{"formula": "clean Si(001)-2×1", "case": "reaction SnH4(g) → SnH3* + H* (dissociative adsorption) at the two atoms of one dimer (bare Ge and bare Ge), 2.36 nm² cell", "xc": "r²SCAN+rVV10", "Sn-Ge bond length of the newly formed bond in the product [Å]": 2.61, "H-Ge bond length of the newly formed bond in the product [Å]": 1.54}
{"formula": "N3≡Ga• dangling bond near the SiO2/GaN polar-face interfaces", "case": "0.7 Å into the GaN from interface 1, the Ga face, (0001), of GaN against SiO2, total charge 0, reaction: Ga-H + H′2 → Ga-H′ + HH′", "xc": "r²SCAN+rVV10", "remark": "one path at one site in one model; an end point may not be fully relaxed; not checked against measurements", "energy of the reaction's starting structure, taking the isolated uncharged passivated site plus H2 in vacuum as zero [eV]": 0.39}
{"formula": "(50-52) twin boundary in TaN with the WC structure", "xc": "r2SCAN meta-GGA", "remark": "a lower structure may exist", "largest cavity radius, center to nearest nucleus [Å]": 2.55}
{"formula": "Al/Sc-terminated Al3Sc(111) with one Al atom 2.5 Å below the surface replaced by Hf", "xc": "BEEF-vdW on rescaled rev-vdW-DF2 geometries", "remark": "the same calculation in rev-vdW-DF2 missed its lab check on pure metals", "E_sub (Hf replacing Al, solid Hf and Al as references) [eV]": 1.04, "energy of the impurity at this site relative to the same kind of site 4.9 Å deep (negative means more stable here) [eV]": -0.16}